Computed values

BaSr2Te3 [C2/c] / r2SCAN+D3(BJ)+SOC / hole mass (harmonic mean over directions): 0.354 m_e
Sn3S4Se2 [R3], 2D sheet, 3 layers / LAK / hole mass (harmonic mean over directions): 0.572 m_e
Ba4CrCuF12 [C2/m] / r2SCAN meta-GGA (remark: doubtful) / hole mass (harmonic mean over directions): 4.671 m_e
Sn2PtSe6 [R-3], 2D sheet, 2 layers / vdW-DF3-opt2 / hole mass (harmonic mean over directions): 2.004 m_e
K4AgCl5 [I4] / r2SCAN+D4 (remark: doubtful) / hole mass (harmonic mean over directions): 2.231 m_e
SrLa2S2F4 [I4/mmm] / r2SCAN meta-GGA / hole mass (harmonic mean over directions): 0.667 m_e
SiGe5O12 [Cm] / DFT (PBEsol) (remark: doubtful) / hole mass (harmonic mean over directions): 3.716 m_e
Ti2F3I3 [Amm2] / r2SCAN+D3(BJ) (remark: doubtful) / hole mass (harmonic mean over directions): 1.930 m_e
Cd3Mg2ZnSe5Te [Cm] / DFT (PBEsol) (remark: doubtful) / hole mass (harmonic mean over directions): 0.278 m_e
Mg2CdHgSeTe3 [Pm] / BLYP+D3 / hole mass (harmonic mean over directions): 0.344 m_e / energy of mixing from Mg2Cd2SeTe3 and Mg2Hg2SeTe3 in the Pm structure: 0.822 meV/atom
RbGeH3 [P21/m] / GAM / hole mass (harmonic mean over directions): 1.032 m_e
CaBiSe2Br [C2/m] / DFT (PBEsol) / hole mass (harmonic mean over directions): 1.679 m_e